Relaxed structures from a DFT study of interstitial Pt at the 90° Shockley partial in Si (Fd-3m)

They can include metastable forms and reference structures, such as a clean host or a free molecule. Learned potentials proposed many of the starting structures, and made any amorphous part.

The defect in the dipole's cell (PtSi576), relaxed in r2SCAN:
577
Lattice="18.8433 -18.9121 -0.0004 21.0148 18.9121 -0.0003 0 0 15.3992" pbc="T T T"
Si 16.461 -12.989 0.047
Si 23.088 -12.988 0.044
Si 18.675 -12.203 0.04
Si 25.259 -12.152 0.036
Si 11.933 -9.848 0.032
Si 14.172 -9.047 -0.001
Si 9.705 -5.79 0.047
Si 32.959 6.666 0.049
Si 26.254 9.054 0.001
Si 28.494 9.854 0.033
Si 15.169 12.178 0.034
Si 21.756 12.211 0.039
Si 17.348 12.998 0.039
Si 23.971 12.998 0.049
Si 21.014 -16.15 0.102
Si 16.567 -15.35 0.088
Si 7.475 -6.658 0.053
Si 9.695 -3.373 0.068
Si 31.744 -2.843 0.107
Si 5.07 -2.748 0.109
Si 35.375 2.749 0.085
Si 8.649 2.899 0.128
Si 4.346 3.571 0.102
Si 30.72 5.817 0.062
Si 17.255 15.347 0.092
Si 23.875 15.358 0.093
Si 19.429 16.162 0.099
Si 37.968 -0.391 0.188
Si 2.491 0.405 0.194
Si 35.714 0.395 0.247
Si 4.746 -0.392 0.261
Si 31.631 -0.511 0.397
Si 9.091 0.621 0.531
Pt 30.277 1.309 1.076
Si 11.359 0.631 1.423
Si 28.822 -0.539 1.559
Si 15.736 -0.395 1.688
Si 24.645 0.397 1.696
Si 26.374 -5.902 1.849
Si 26.447 -3.556 1.817
Si 13.146 -3.474 1.823
Si 19.891 -3.542 1.826
Si 28.678 -2.863 1.819
Si 15.444 -2.741 1.817
Si 22.125 -2.738 1.817
Si 22.389 -0.386 1.754
Si 17.996 0.396 1.751
Si 18.28 2.745 1.813
Si 24.96 2.744 1.819
Si 11.776 2.912 1.782
Si 20.516 3.55 1.825
Si 27.26 3.481 1.82
Si 13.99 3.599 1.8
Si 14.053 5.938 1.841
Si 15.295 -9.839 1.929
Si 21.951 -9.839 1.917
Si 28.522 -9.791 1.864
Si 17.526 -9.055 1.917
Si 24.147 -9.029 1.907
Si 30.739 -6.777 1.858
Si 17.556 -6.692 1.875
Si 24.168 -6.683 1.868
Si 13.083 -5.855 1.879
Si 19.788 -5.901 1.866
Si 20.629 5.909 1.865
Si 27.33 5.86 1.882
Si 16.258 6.707 1.863
Si 22.862 6.699 1.875
Si 9.688 6.804 1.859
Si 16.281 9.052 1.904
Si 22.898 9.063 1.917
Si 11.905 9.817 1.863
Si 25.13 9.846 1.93
Si 18.479 9.854 1.916
Si 17.704 -16.142 2.023
Si 19.9 -15.347 2.018
Si 13.096 -13.019 1.979
Si 19.792 -12.991 1.971
Si 15.323 -12.21 1.967
Si 21.989 -12.194 1.963
Si 10.815 -9.029 1.959
Si 10.827 -6.623 1.96
Si 32.912 -5.954 1.955
Si 6.319 -5.888 1.983
Si 32.847 -3.614 2.021
Si 6.247 -3.515 2.021
Si 35.004 -2.776 2.028
Si 8.467 -2.649 2.029
Si 5.443 2.77 2.037
Si 34.213 3.52 2
Si 7.57 3.664 2.04
Si 7.51 5.996 1.967
Si 29.587 6.626 1.975
Si 29.609 9.032 1.96
Si 18.445 12.207 1.96
Si 25.108 12.217 1.968
Si 20.643 13.003 1.97
Si 20.54 15.358 2.018
Si 22.737 16.152 2.026
Si 1.423 -0.399 2.112
Si 39.033 0.411 2.11
Si 32.014 2.636 2.124
Si 34.697 -0.437 2.221
Si 5.811 0.423 2.21
Si 8.089 -0.311 2.391
Si 32.431 0.285 2.444
Si 12.371 -0.304 3.417
Si 27.873 0.341 3.529
Si 14.663 0.407 3.589
Si 16.545 -3.54 3.749
Si 23.184 -3.537 3.748
Si 18.805 -2.752 3.748
Si 25.402 -2.747 3.733
Si 12.023 -2.646 3.739
Si 19.067 -0.4 3.684
Si 25.631 -0.399 3.651
Si 21.319 0.408 3.688
Si 14.995 2.751 3.717
Si 21.599 2.759 3.748
Si 17.216 3.541 3.741
Si 10.774 3.762 3.733
Si 18.639 -9.842 3.847
Si 25.226 -9.823 3.836
Si 14.167 -9.052 3.849
Si 20.852 -9.049 3.837
Si 27.422 -9.047 3.791
Si 14.195 -6.67 3.808
Si 20.878 -6.692 3.796
Si 27.423 -6.727 3.773
Si 29.644 -6.059 3.776
Si 16.448 -5.903 3.795
Si 23.091 -5.89 3.788
Si 29.657 -3.757 3.756
Si 28.356 2.668 3.761
Si 23.861 3.546 3.751
Si 17.322 5.899 3.783
Si 23.966 5.909 3.796
Si 10.781 6.067 3.771
Si 12.999 6.745 3.769
Si 19.538 6.7 3.795
Si 26.221 6.676 3.813
Si 13.002 9.066 3.789
Si 19.572 9.058 3.836
Si 15.196 9.847 3.83
Si 21.787 9.85 3.847
Si 16.566 -15.348 3.941
Si 16.462 -12.989 3.898
Si 23.086 -12.991 3.894
Si 18.676 -12.201 3.889
Si 25.258 -12.156 3.885
Si 11.928 -9.855 3.882
Si 7.475 -6.657 3.902
Si 9.705 -5.79 3.897
Si 9.696 -3.373 3.917
Si 35.373 2.752 3.95
Si 30.712 5.794 3.908
Si 32.948 6.656 3.9
Si 26.253 9.056 3.851
Si 28.493 9.856 3.884
Si 15.167 12.183 3.876
Si 21.756 12.21 3.889
Si 17.348 12.997 3.894
Si 23.971 12.998 3.899
Si 17.25 15.345 3.949
Si 23.875 15.358 3.943
Si 21.014 -16.152 3.951
Si 31.782 -2.901 3.988
Si 5.071 -2.748 3.959
Si 2.49 0.403 4.044
Si 8.649 2.9 3.976
Si 30.711 3.377 3.952
Si 4.345 3.569 3.951
Si 19.425 16.16 3.951
Si 4.746 -0.392 4.111
Si 37.981 -0.393 4.052
Si 35.734 0.4 4.117
Si 31.319 -0.633 4.372
Si 9.094 0.621 4.379
Si 29.038 -0.615 5.276
Si 11.36 0.631 5.271
Si 15.735 -0.395 5.539
Si 28.638 -2.899 5.642
Si 22.364 -0.384 5.625
Si 17.995 0.397 5.603
Si 24.605 0.416 5.589
Si 11.776 2.913 5.632
Si 13.989 3.6 5.649
Si 28.521 -9.795 5.714
Si 30.741 -6.788 5.712
Si 17.555 -6.693 5.725
Si 24.161 -6.693 5.716
Si 13.083 -5.855 5.728
Si 19.787 -5.901 5.717
Si 26.367 -5.925 5.695
Si 26.424 -3.588 5.659
Si 13.145 -3.474 5.672
Si 19.889 -3.543 5.678
Si 15.443 -2.741 5.667
Si 22.123 -2.737 5.671
Si 18.279 2.746 5.664
Si 24.952 2.758 5.679
Si 27.254 3.499 5.693
Si 20.515 3.551 5.677
Si 14.053 5.938 5.69
Si 20.628 5.909 5.716
Si 27.329 5.874 5.741
Si 16.257 6.71 5.711
Si 22.861 6.7 5.727
Si 9.688 6.801 5.708
Si 11.905 9.809 5.715
Si 13.094 -13.022 5.83
Si 19.791 -12.993 5.82
Si 15.32 -12.212 5.816
Si 21.988 -12.197 5.812
Si 15.294 -9.841 5.778
Si 21.948 -9.843 5.767
Si 17.525 -9.056 5.766
Si 10.814 -9.028 5.808
Si 24.143 -9.036 5.757
Si 10.826 -6.622 5.81
Si 32.921 -5.986 5.817
Si 6.32 -5.887 5.832
Si 7.51 5.995 5.816
Si 29.591 6.631 5.819
Si 29.608 9.035 5.812
Si 16.28 9.055 5.751
Si 22.898 9.063 5.767
Si 25.13 9.847 5.781
Si 18.479 9.852 5.766
Si 18.445 12.205 5.812
Si 25.108 12.217 5.818
Si 20.642 13.002 5.82
Si 17.706 -16.144 5.873
Si 19.901 -15.348 5.868
Si 32.867 -3.658 5.894
Si 6.248 -3.515 5.87
Si 34.994 -2.762 5.881
Si 8.468 -2.649 5.878
Si 31.96 2.651 5.888
Si 5.445 2.769 5.885
Si 34.183 3.517 5.858
Si 7.571 3.663 5.889
Si 20.54 15.357 5.867
Si 22.737 16.15 5.876
Si 1.43 -0.4 5.968
Si 34.624 -0.416 6.043
Si 39.042 0.41 5.967
Si 5.816 0.423 6.057
Si 8.093 -0.311 6.239
Si 32.332 0.308 6.222
Si 12.368 -0.303 7.267
Si 28.042 0.312 7.282
Si 14.659 0.408 7.438
Si 19.058 -0.399 7.542
Si 25.741 -0.395 7.45
Si 27.424 -9.048 7.641
Si 20.882 -6.69 7.646
Si 27.425 -6.728 7.623
Si 29.644 -6.051 7.623
Si 16.449 -5.903 7.644
Si 23.096 -5.886 7.636
Si 29.648 -3.746 7.588
Si 16.544 -3.54 7.599
Si 23.195 -3.53 7.596
Si 18.803 -2.751 7.598
Si 25.417 -2.739 7.575
Si 12.022 -2.646 7.589
Si 21.305 0.412 7.552
Si 28.393 2.656 7.594
Si 14.992 2.752 7.567
Si 21.596 2.762 7.602
Si 17.213 3.544 7.59
Si 23.858 3.554 7.609
Si 10.774 3.76 7.583
Si 17.32 5.901 7.633
Si 10.78 6.065 7.622
Si 12.999 6.741 7.621
Si 19.536 6.699 7.645
Si 13.004 9.06 7.641
Si 16.46 -12.99 7.745
Si 23.088 -12.99 7.743
Si 18.675 -12.201 7.738
Si 25.259 -12.156 7.735
Si 11.93 -9.851 7.732
Si 18.639 -9.842 7.696
Si 25.227 -9.822 7.686
Si 14.169 -9.049 7.699
Si 20.854 -9.048 7.686
Si 14.195 -6.668 7.658
Si 9.705 -5.788 7.747
Si 23.965 5.915 7.651
Si 26.219 6.683 7.669
Si 32.95 6.662 7.748
Si 19.571 9.056 7.686
Si 26.253 9.061 7.705
Si 15.2 9.834 7.686
Si 21.786 9.85 7.697
Si 28.493 9.859 7.735
Si 15.173 12.166 7.736
Si 21.757 12.209 7.738
Si 17.346 13.001 7.742
Si 23.973 12.996 7.749
Si 21.02 -16.151 7.799
Si 16.563 -15.35 7.786
Si 7.475 -6.655 7.753
Si 9.695 -3.372 7.767
Si 31.776 -2.888 7.822
Si 5.072 -2.749 7.808
Si 35.367 2.754 7.795
Si 8.649 2.899 7.827
Si 30.727 3.378 7.766
Si 4.349 3.57 7.8
Si 30.719 5.795 7.75
Si 17.249 15.353 7.797
Si 23.877 15.355 7.792
Si 19.426 16.16 7.8
Si 37.954 -0.394 7.887
Si 2.508 0.406 7.89
Si 35.69 0.397 7.945
Si 4.757 -0.392 7.959
Si 31.333 -0.609 8.22
Si 9.091 0.62 8.231
Si 29.064 -0.617 9.135
Si 11.358 0.631 9.123
Si 15.726 -0.394 9.389
Si 24.672 0.404 9.401
Si 26.37 -5.922 9.543
Si 26.43 -3.583 9.505
Si 13.144 -3.474 9.522
Si 19.893 -3.541 9.525
Si 28.646 -2.899 9.487
Si 15.442 -2.741 9.517
Si 22.128 -2.734 9.516
Si 22.405 -0.385 9.456
Si 17.981 0.399 9.453
Si 18.274 2.748 9.513
Si 24.969 2.75 9.522
Si 11.775 2.913 9.483
Si 27.273 3.48 9.53
Si 13.988 3.6 9.501
Si 20.51 3.553 9.527
Si 14.052 5.939 9.543
Si 15.296 -9.838 9.627
Si 21.949 -9.842 9.616
Si 28.522 -9.796 9.564
Si 17.527 -9.054 9.616
Si 24.145 -9.035 9.606
Si 30.74 -6.786 9.558
Si 17.557 -6.691 9.574
Si 24.164 -6.691 9.565
Si 13.082 -5.854 9.578
Si 19.79 -5.9 9.565
Si 20.626 5.911 9.567
Si 27.338 5.861 9.584
Si 16.257 6.706 9.565
Si 22.859 6.704 9.579
Si 9.688 6.801 9.559
Si 16.281 9.05 9.607
Si 22.897 9.066 9.619
Si 11.905 9.81 9.563
Si 25.129 9.849 9.634
Si 18.479 9.852 9.615
Si 17.713 -16.14 9.714
Si 19.906 -15.346 9.714
Si 13.097 -13.017 9.677
Si 19.793 -12.991 9.668
Si 15.323 -12.208 9.664
Si 21.989 -12.195 9.661
Si 10.814 -9.026 9.657
Si 10.826 -6.621 9.659
Si 32.919 -5.98 9.663
Si 6.32 -5.887 9.684
Si 32.86 -3.648 9.733
Si 6.248 -3.514 9.721
Si 34.992 -2.76 9.73
Si 8.468 -2.649 9.729
Si 31.967 2.657 9.71
Si 5.444 2.769 9.736
Si 34.19 3.523 9.705
Si 7.571 3.663 9.74
Si 7.51 5.994 9.667
Si 29.596 6.631 9.662
Si 29.609 9.035 9.659
Si 18.446 12.205 9.658
Si 25.108 12.218 9.67
Si 20.644 13.001 9.669
Si 20.543 15.356 9.715
Si 22.74 16.15 9.723
Si 1.436 -0.4 9.8
Si 39.052 0.413 9.788
Si 34.629 -0.412 9.898
Si 5.815 0.423 9.911
Si 8.092 -0.311 10.092
Si 32.339 0.318 10.076
Si 12.367 -0.304 11.119
Si 28.054 0.308 11.14
Si 25.748 -0.397 11.301
Si 14.658 0.407 11.29
Si 29.651 -3.749 11.435
Si 16.545 -3.539 11.448
Si 23.195 -3.529 11.443
Si 18.805 -2.751 11.445
Si 25.416 -2.739 11.419
Si 12.021 -2.646 11.44
Si 19.062 -0.399 11.377
Si 21.312 0.409 11.377
Si 28.404 2.652 11.443
Si 14.992 2.751 11.418
Si 21.598 2.759 11.444
Si 17.213 3.542 11.443
Si 23.859 3.547 11.448
Si 10.774 3.762 11.434
Si 18.642 -9.838 11.545
Si 25.227 -9.822 11.536
Si 14.171 -9.047 11.548
Si 20.856 -9.046 11.536
Si 27.424 -9.047 11.491
Si 14.196 -6.667 11.507
Si 20.884 -6.688 11.495
Si 27.426 -6.727 11.472
Si 29.646 -6.052 11.472
Si 16.45 -5.902 11.493
Si 23.098 -5.885 11.485
Si 17.321 5.899 11.485
Si 23.968 5.91 11.496
Si 10.78 6.067 11.473
Si 12.998 6.747 11.473
Si 19.536 6.701 11.496
Si 26.226 6.671 11.515
Si 13.001 9.069 11.494
Si 19.571 9.058 11.536
Si 15.198 9.842 11.536
Si 21.786 9.852 11.548
Si 21.015 -16.151 11.649
Si 16.58 -15.341 11.63
Si 16.467 -12.983 11.594
Si 23.087 -12.99 11.593
Si 18.68 -12.197 11.587
Si 25.258 -12.156 11.585
Si 11.932 -9.848 11.58
Si 7.475 -6.657 11.603
Si 9.705 -5.789 11.597
Si 9.695 -3.373 11.618
Si 35.391 2.765 11.632
Si 30.74 3.388 11.587
Si 30.723 5.8 11.595
Si 32.955 6.667 11.596
Si 26.255 9.053 11.553
Si 28.494 9.856 11.584
Si 15.17 12.176 11.586
Si 21.757 12.211 11.59
Si 17.348 12.997 11.588
Si 23.971 12.999 11.6
Si 17.253 15.347 11.64
Si 23.876 15.359 11.642
Si 19.43 16.158 11.645
Si 31.778 -2.883 11.668
Si 5.072 -2.748 11.659
Si 37.999 -0.392 11.713
Si 2.491 0.404 11.74
Si 8.649 2.9 11.678
Si 4.346 3.569 11.65
Si 4.746 -0.392 11.81
Si 35.766 0.414 11.752
Si 31.343 -0.605 12.073
Si 9.091 0.622 12.082
Si 29.063 -0.624 13.003
Si 11.358 0.631 12.974
Si 15.735 -0.395 13.238
Si 24.631 0.403 13.228
Si 28.633 -2.901 13.325
Si 22.38 -0.386 13.293
Si 17.995 0.396 13.3
Si 11.776 2.913 13.333
Si 28.521 -9.789 13.416
Si 30.737 -6.77 13.416
Si 17.559 -6.689 13.423
Si 24.162 -6.693 13.415
Si 13.084 -5.855 13.428
Si 19.79 -5.899 13.415
Si 26.368 -5.924 13.392
Si 26.419 -3.588 13.352
Si 13.145 -3.474 13.372
Si 19.893 -3.541 13.374
Si 15.444 -2.741 13.367
Si 22.128 -2.737 13.365
Si 18.279 2.745 13.363
Si 24.96 2.743 13.363
Si 27.264 3.467 13.37
Si 13.989 3.6 13.351
Si 20.515 3.55 13.374
Si 14.052 5.938 13.391
Si 20.628 5.909 13.415
Si 27.34 5.851 13.434
Si 16.257 6.708 13.414
Si 22.862 6.699 13.426
Si 9.688 6.806 13.41
Si 11.904 9.823 13.418
Si 13.109 -13.001 13.525
Si 19.791 -12.992 13.519
Si 15.332 -12.199 13.515
Si 21.988 -12.197 13.512
Si 15.301 -9.831 13.477
Si 21.948 -9.843 13.466
Si 17.531 -9.05 13.466
Si 10.815 -9.027 13.507
Si 24.144 -9.036 13.456
Si 10.827 -6.622 13.51
Si 32.918 -5.966 13.517
Si 6.319 -5.888 13.533
Si 32.017 2.689 13.506
Si 34.223 3.546 13.54
Si 7.51 5.997 13.517
Si 29.598 6.625 13.512
Si 29.611 9.031 13.508
Si 16.281 9.053 13.456
Si 22.898 9.062 13.467
Si 25.13 9.846 13.48
Si 18.479 9.853 13.465
Si 18.446 12.206 13.509
Si 25.108 12.217 13.518
Si 20.643 13.003 13.52
Si 17.706 -16.142 13.569
Si 19.901 -15.348 13.567
Si 32.857 -3.631 13.587
Si 6.247 -3.515 13.571
Si 35.003 -2.768 13.572
Si 8.467 -2.649 13.579
Si 5.443 2.77 13.586
Si 7.57 3.665 13.59
Si 20.542 15.359 13.565
Si 22.738 16.153 13.574
Si 1.424 -0.398 13.66
Si 34.742 -0.411 13.687
Si 39.034 0.411 13.653
Si 5.811 0.423 13.759
Si 32.518 0.361 13.801
Si 8.089 -0.311 13.941
Si 12.37 -0.304 14.968
Si 27.941 0.262 14.967
Si 25.666 -0.435 15.124
Si 14.662 0.407 15.138
Si 19.068 -0.399 15.231
Si 21.32 0.409 15.232
Si 27.424 -9.037 15.343
Si 20.877 -6.696 15.345
Si 27.425 -6.715 15.326
Si 29.642 -6.024 15.33
Si 16.45 -5.901 15.344
Si 23.089 -5.896 15.336
Si 29.626 -3.712 15.289
Si 16.546 -3.539 15.298
Si 23.183 -3.546 15.296
Si 18.806 -2.751 15.296
Si 25.401 -2.765 15.274
Si 12.023 -2.646 15.289
Si 28.366 2.607 15.289
Si 14.995 2.751 15.267
Si 21.601 2.759 15.295
Si 17.216 3.541 15.291
Si 23.864 3.545 15.297
Si 10.774 3.761 15.283
Si 17.322 5.898 15.333
Si 23.968 5.908 15.345
Si 10.78 6.067 15.322
Si 12.998 6.745 15.32
Si 19.537 6.699 15.344
Si 13.002 9.065 15.341
Si 18.638 -9.843 15.396
Si 25.229 -9.817 15.386
Si 20.852 -9.052 15.386
Si 14.197 -6.667 15.357
Si 30.748 3.424 15.355
Si 26.224 6.674 15.358
Si 19.572 9.058 15.385
Si 15.198 9.843 15.385
Si 21.787 9.851 15.397
